When the point defect C_{N} in InGaAl2N4 (#111) (substitution level 1/16) is calculated with DFT (PBEsol) (remark: doubtful), the calculated HOMO-LUMO gap is 0.196 eV.
We ran PBE+D3(BJ) on the neutral point defect V_{In} in InGa3Se4 (#156) (32-atom supercell at -1% (0001) epitaxial strain) (remark: doubtful: the moment doesn't fit the electron count, so bands are partly filled on this k-mesh) and found that its calculated HOMO-LUMO gap is 0.000 eV.
When Ga5N2PAs2 (#8) is calculated with PW91, the calculated HOMO-LUMO gap is 0.000 eV.
When Li2CuO2 (#71) is calculated with HSE06 hybrid DFT, the calculated HOMO-LUMO gap is 2.897 eV and the largest local spin magnetic moment μ_spin is 0.667 Bohr magnetons. As measured, it has an ordered moment of 0.92 μB (for Cu, very low temperature).
We ran TPSS on TiSnS3Se (#156) and found that its calculated HOMO-LUMO gap is 0.000 eV.
When the neutral point defect C_{Ge} in Si3C2Ge (#5) (36-atom supercell) is calculated with DFT-LDA, the calculated HOMO-LUMO gap is 0.000 eV.
When Mo2STe3 (#164) is calculated with rev-vdW-DF2, the calculated HOMO-LUMO gap is 0.000 eV.
We ran r2SCAN meta-GGA on the neutral point defect Si_{C} (next to 3 Si and 1 Ti) in TiSiC2 (#186) (32-atom supercell) and found that its calculated HOMO-LUMO gap is 0.123 eV.
We ran DFT (PBE) on the point defect Ge_{B} (site 2 of 2) in Al2BAs3 (#156) (substitution level 1/6) and found that its calculated HOMO-LUMO gap is 0.000 eV.
We ran DFT (PBEsol) on the neutral point defect Pb_{Sn} in SnPb3Te4 (#221) (32-atom supercell) and found that its calculated HOMO-LUMO gap is 0.059 eV.
When the neutral point defect Cr_{W} in WCrS2Se2 (#156) (24-atom supercell) is calculated with PBE+D3(BJ), the calculated HOMO-LUMO gap is 0.097 eV.
When the point defect As_{Te} (site 2 of 2) in Te (#5) (+1.5% biaxial strain in the (11-20) plane, 1/24 doping) is calculated with PBE+D3(BJ), the calculated HOMO-LUMO gap is 0.000 eV.
When Fe substituting for W (site 1 of 4) in W4SSe7 (P3m1) (1 in 12) is calculated with DFT-LDA, the calculated HOMO-LUMO gap is 0.000 eV.
When the neutral point defect O_{i} in MgSiP2O8 (#38) (24-atom supercell) is calculated with HSE06 hybrid DFT, the calculated HOMO-LUMO gap is 3.010 eV.
When the neutral point defect V_{F} in KAuF4 (#140) (24-atom supercell) is calculated with HSE06@PBE, the calculated HOMO-LUMO gap is 2.546 eV, the M_tot per cell is 1 Bohr magnetons and the largest local spin magnetic moment μ_spin is 0.512 Bohr magnetons.
When the point defect N_{S} in W2SSe3 (#156) (substitution level 1/4) is calculated with optB86b-vdW, the calculated HOMO-LUMO gap is 0.000 eV.